Computed values

Formula & Space group & Method & Incompressibility [GPa] \\
\hline
WBe2C2 & P63/mmc & r2SCAN meta-GGA & 290 \\
K8Pb2O7(O2) & P1 & r2SCAN meta-GGA & 33 \\
Mn5As2Te2 & P-4m2 & r2SCAN+rVV10 & 30 \\
MoBe4C3 & P6_3/mmc & r2SCAN meta-GGA & 251 \\
Co3NiSb4 & P-3m1 & r2SCAN meta-GGA & 114 \\
Na3SrCrW2ReO12 & P1 & r2SCAN+U & 156 \\
Ba2TiNbO6 & I41/amd & r2SCAN meta-GGA & 180 \\
NiCrRhO4 & Imma & r2SCAN+U & 187 \\
V5SiO8 & F-43m & r2SCAN+U & 194 \\
ScZr8Co9Ni3Sn9 & P31m & r2SCAN meta-GGA & 128 \\
Ti6Mn23 & Fm-3m & r2SCAN meta-GGA & 76 \\
Sr4Ni2O7 & C2/m & r2SCAN+U & 113 \\